Simulation summary

Q: What does r2SCAN give for the 197Au Mössbauer effect in Sr6Au2O [P2_1/c]?
A: The quadrupole splitting ΔE_Q of Au is 1.04 mm/s, the main component V_zz of the EFG tensor at Au is 9.83 ×10²¹ V/m² and the η_Q(Au) is 0.06.